{"compound": "gallium mononitride", "space_group": "P42/mnm", "system": "P = 12 GPa", "method": "LDA", "calculated min. direct gap [eV]": 2.385, "observed": "GaN (hexagonal, P63mc) at ambient pressure: band gap 3.44 eV (298 K)"}
{"compound": "Ni3Cu2Ge", "space_group": "Cmmm", "method": "MACE-MPA-0 (machine-learned potential)", "formation enthalpy [eV atom⁻¹]": -0.1}
{"compound": "Rh2PdAuNi4Ge4", "space_group": "I4mm", "method": "PBEsol", "electronic DOS in a window of about ±0.4 eV centered on the Fermi energy [states/eV per atom]": 0.311, "Hill shear modulus [GPa]": 54.17, "E_Hill [GPa]": 148.9, "highest Γ-point phonon frequency of the simulation cell [cm⁻¹]": 316.6, "formation energy referenced to the P4mm phases of RhPdNi2Ge2 and RhAuNi2Ge2 [meV/atom]": -5.473, "Poisson's ratio (Hill)": 0.374}
{"compound": "NbNi2", "space_group": "Immm", "system": "(001) biaxial strain, ε = +1.2%", "method": "PBEsol", "remark": "without LO-TO splitting", "maximum zone-center phonon frequency (no LO-TO splitting) [cm⁻¹]": 241}